a-Al2O3 (7.2 F/nm²), surface O atom (bonded to Al, and to C of the adsorbate; 2.0 Å below the adsorbate-free surface's top heavy atom) beside reacted CF2 (split into CF (on Al and O) and F (on Al)), adsorbed at an areal density of 0.90/nm² | HSE06 ΔSCF on r²SCAN+rVV10 geometries (remark: its lab check passed, but had no case like this; one small patch, and a learned potential made the glass; the surface is metastable, as it has a lower form; other products may be lower) | core-level O 1s binding energy (from the vacuum level of the adsorbate-free surface, calibrated to one measured line): 540.15 eV | core-level O 1s binding-energy shift (relative to the substrate's own line): 2.43 eV
wurtzite ZnO(10-10) fluorinated to 11.9 F/nm², surface O atom (bonded to 4 Zn; 1.6 Å below the adsorbate-free surface's top heavy atom) beside intact adsorbed iPrOH, adsorbed at an areal density of 0.75/nm² | r²SCAN ΔSCF on r²SCAN+rVV10 geometries (remark: its lab check passed, but had no case like this; the surface is metastable, as it has a lower form; a bond of the surface opens) | core-level O 1s binding energy (from the vacuum level of the adsorbate-free surface, calibrated to one measured line): 537.28 eV | core-level O 1s binding-energy shift (relative to the substrate's own line): 0.11 eV | initial-state part of the O 1s shift (relative to the substrate's own line): -0.14 eV | final-state (screening) part of the O 1s shift (relative to the substrate's own line): 0.25 eV
a-HfO2 (6.7 F/nm²), surface O atom (bonded to H and 3 Hf; 3.3 Å below the adsorbate-free surface's top heavy atom) beside reacted HCl (split into Cl (on Hf) and H (on O)), adsorbed at an areal density of 0.84/nm² | r²SCAN ΔSCF on r²SCAN+rVV10 geometries (remark: its lab check passed, but had no case like this; one small patch, and a learned potential made the glass; the surface is metastable, as it has a lower form; other products may be lower) | core-level O 1s binding energy (from the vacuum level of the adsorbate-free surface, calibrated to one measured line): 538.01 eV | core-level O 1s binding-energy shift (relative to the substrate's own line): 2.38 eV | initial-state part of the O 1s shift (relative to the substrate's own line): 1.37 eV | final-state (screening) part of the O 1s shift (relative to the substrate's own line): 1.01 eV
α-cristobalite SiO2(101) with 4.9 single silanols per nm², surface O atom (bonded to H and Si, and to In of the adsorbate; level with the adsorbate-free surface's top heavy atom) beside the adsorbed product of the step O-InEt2* + O3 → O-InEt(OOOEt)* (earlier: InEt3 binds at O-H and loses Et as C2H6), coverage 0.61 per nm² | PBEsol ΔSCF on r²SCAN+rVV10 geometries (remark: its lab check passed, but had no case like this; the product may have lower forms) | core-level O 1s binding energy (from the vacuum level of the adsorbate-free surface, calibrated to one measured line): 539.17 eV | core-level O 1s binding-energy shift (relative to the substrate's own line): 1.23 eV
bare rutile TiO2(110), O atom (in ClMoO2; bonded to Mo) of reacted MoO2Cl2 (split into ClMoO2 (on O and Ti) and Cl (on Ti)), coverage 0.87 per nm² | r²SCAN ΔSCF on r²SCAN+rVV10 geometries (remark: its lab check passed, but had no case like this; other products may be lower) | core-level O 1s binding energy (from the vacuum level of the adsorbate-free surface, calibrated to one measured line): 537.11 eV | core-level O 1s binding-energy shift (relative to the substrate's own line): 1.05 eV | initial-state part of the O 1s shift (relative to the substrate's own line): 0.74 eV | final-state (screening) part of the O 1s shift (relative to the substrate's own line): 0.31 eV